Calculated properties

| Formula | Symmetry | System | Theory | Remark | Result |
|---|---|---|---|---|---|
| In7Bi2 intermetallic | P-31m | - | AM05 | doubtful | DOS within ~0.2 eV of EF 0.496 states/eV per atom |
| magnesium scandium aluminum telluride MgScAlTe4 | I-4 | - | MS2 | doubtful: it includes the strain energy of another functional's geometry | enthalpy of formation -0.78 eV/atom |
| C6H2Cl4 | P21/c | - | rVV10 | - | enthalpy of formation -0.19 eV/atom |
| mercury zinc sulfide Hg3Zn2S5 | R3m | +2% (11-20) biaxial strain, out-of-plane dimension fixed | MACE-MPA-0+D3(BJ) (machine-learned potential) | - | elastic strain energy 8.002 meV/atom; average in-plane normal stress (+ tensile, − compressive) 2.630 GPa |
| KSrBi | P4/nmm | - | r2SCAN | - | volume 46.1 A^3/atom |
| AsInS4 | I-4 | - | PET-OMat-S (machine-learned potential) | - | C44 7.77 GPa; Voigt-Reuss-Hill Poisson ratio ν_VRH 0.282; speed of sound (longitudinal, polycrystalline) 2.614 km/s; polycrystalline shear wave velocity 1.440 km/s; Debye temperature ΘD from the average sound velocity 157.2 K |
| silver gold indium antimonide AgAu5In4Sb4 | P-1 | under 6 GPa | LDA | - | DOS within ~0.4 eV of EF 0.355 states/eV per atom |
| Sb2SiTe4 | R-3m | R-3m configuration, 20% heteroatomic pairs | r²SCAN+rVV10 | - | DOS within ~0.4 eV of EF 0.363 states/eV per atom; energy per atom referenced to the R-3m-ordered phase with 40% unlike pairs 26.86 meV/atom |
| RuNiAu5Al | Pmm2 | - | SG4 | - | DOS within ~0.2 eV of EF 0.864 states/eV per atom |
| Au2CdZn | P4/mmm | started as P4/mmm | RPA@r²SCAN | - | enthalpy of formation -0.24 eV/atom |
| RhPd3 intermetallic | Pmmn | - | MACE-MPA-0 (machine-learned potential) | - | bulk elastic modulus 158 GPa |
| zirconium titanium tin sulfide ZrTi2SnS8 | C2/m | - | GFN1-xTB (tight binding) | - | bulk elastic modulus 35 GPa |
| CdCuMg3Si2Zn2 | Amm2 | - | PBEsol | - | volume 17.0 A^3/atom |
| PrIrSi | P4/nmm | - | HSE06 | - | calculated band gap Eg 0.00 eV |
| In5PBi2Sb2 | I-4m2 | - | N12 | - | calculated band gap Eg 0.00 eV |
| Al8Pb intermetallic | I4/mmm | - | r²SCAN+SOC | - | DOS within ~0.2 eV of EF 0.391 states/eV per atom |